Simulation summary

r2SCAN+rVV10 predicts that Cu2SiSe3 (space group Cmc2_1, #36) (gap: HSE06, wavelength: 589, thickness: 500) has a calculated Kane energy EP of the lowest direct interband transition of 3.11 eV.
HSE06 hybrid DFT gives W3Bi2O12 (space group C2/c, #15) a calculated smallest direct gap of 4.39 eV, a calculated density of 7.71 g/cm³ and a decomposition energy ΔEd (compound minus competing phases) of 21 meV/atom.
r2SCAN meta-GGA predicts that BaNb2O6 (barium metaniobate) (space group Fd-3m, #227) has a net magnetization of 0.0 μB/atom.
PBEsol, with faces that a learned potential relaxed and DFT didn't gives Fe2GeO5 (space group Pnma, #62) a 5 nm particle formation energy from slabs optimized with a machine learning potential rather than DFT of -1.263 eV atom⁻¹.
r2SCAN meta-GGA gives a (511) slab of NiMgPr4 (space group F-43m, #216) (ISPIN = 1) a surface energy γ of 0.9 J/m².
r2SCAN meta-GGA gives a neutral In vacancy (VIn) in Ti4In2N3 (space group R-3m, #166) (in the indium-rich limit) a defect formation energy of 1.1 eV.
r2SCAN+rVV10 predicts that TiBeK2O4 (space group Pca2_1, #29) has a cell volume per atom of 14 Å³ per atom.
r2SCAN+rVV10 gives PdRa2HO2 (space group Immm, #71) an E_form of -1.7 eV atom⁻¹.
DFT (PBEsol) predicts that a (211) slab of B2 IrHf has a surface energy γ of 1.8 J/m².
r2SCAN+U gives MnCaGeO4 (space group P2_1/c, #14) a B0 of 107 GPa.
r2SCAN meta-GGA predicts that the (111) surface of AgReO3 (space group Pn-3) (remark: perhaps lowered by a distortion) has a surface energy γ of 0.6 J/m².
r2SCAN meta-GGA predicts that NaLiCdGeO4 (space group Pc) has a rigidity modulus of 29 GPa and a Young's modulus E of 78 GPa.
r2SCAN meta-GGA predicts that Si7O4N6 (space group Cmc2_1, #36) has a calculated smallest direct gap of 1.03 eV.
r2SCAN+rVV10 predicts that a (0001) slab of BiLa3O6 (space group R-3, #148) has a semilocal ionisation potential IP = E_vac − EV of 3.72 eV and a χ (semilocal DFT) of 0.66 eV.
r2SCAN meta-GGA gives OsPrSi (space group P4/nmm, #129) (remark: 4f moments left out) a net magnetization of 0.0 μB/atom.
r2SCAN+U predicts that W2La5O12 (space group C2/m, #12) has an elongation of the equilibrium morphology of 1.12, a flatness of the Wulff construction of 1.2, an area fraction of the dominant facet family in the Wulff shape of 52 %, an area-weighted mean surface energy from the Wulff construction of 0.88 J/m², a 5 nm particle formation energy of -3.183 eV atom⁻¹ and a Wulff crystal sphericity of 0.90.
DFT (PBEsol) gives a (21-34) slab of WLi6O6 (space group R-3, #148) a surface energy γ of 0.7 J/m².
r2SCAN meta-GGA predicts that Al9O26Te4H (space group Cm, #8) has a calculated density of 5.25 g/cm³, a decomposition energy ΔEd (compound minus competing phases) of 38 meV/atom and an atomization energy per atom of 5.30 eV atom⁻¹.
DFT (PBEsol) gives Sc9CsSe12 (space group P31m, #157) an E_form of -1.7 eV atom⁻¹.
G0W0 from r2SCAN gives Zr5Hf3O15 (space group P1, #1) (start: r²SCAN) a G0W0-corrected r2SCAN minimum direct band gap of 2.20 eV and an Eg,dir − Eg (G0W0 on r2SCAN) of 0.12 eV.
HSE06 hybrid DFT predicts that ordered BeTe0.5Se0.5 (space group Pmc2_1, #26) has a calculated smallest direct gap of 3.10 eV.
r2SCAN meta-GGA predicts that olivine-type Ca2SiSe4 has an E_form of -1.6 eV atom⁻¹.
r2SCAN meta-GGA gives OsMoC (space group P6_3mc, #186) an E_form of 0.1 eV atom⁻¹.
r2SCAN+U predicts that CrMn2SbO6 (space group R32, #155) has an E_form of -1.9 eV atom⁻¹.
r2SCAN+rVV10 predicts that a (211) slab of CdNa2Te2 (space group Ibam, #72) has a surface energy γ of 0.4 J/m².
r2SCAN+U gives Ra3Mo2O9 (space group Cm) a net magnetization of 0.0 μB/atom.
r2SCAN+U+rVV10 gives Cr3Fe2O12 (space group P2_1/c, #14) a B0 of 32 GPa.
r2SCAN meta-GGA gives Pt7IrTi8Ge8 (space group Pm, #6) a B0 of 189 GPa.
r2SCAN meta-GGA gives Ga15TlAs16 (space group I-43m, #217) an Eb (hydrogenic donor) of 2.8 meV, an effective Bohr radius of a hydrogenic donor of 177.6 Å and a static permittivity εs in the screened Coulomb potential of a point charge of 14.5.
r2SCAN+rVV10 predicts that Ag2MgSnTe4 (space group I-42m) has a rigidity modulus of 12 GPa and a Young's modulus E of 33 GPa.
r2SCAN+rVV10 gives VCuTl2Se4 (space group Pmn2_1, #31) a cell volume per atom of 26 Å³ per atom.
r2SCAN meta-GGA predicts that a (20-21) slab of Ni2Co (space group P6_3/mmc, #194) has a work function φ of 4.8 eV.